Calculated properties

Na2LiNi3O6 (sodium lithium nickel oxide) in P-1, (001) slab, 12.4 Å thick film; DFT (PBEsol); largest spin moment on one atom: 0.727 μB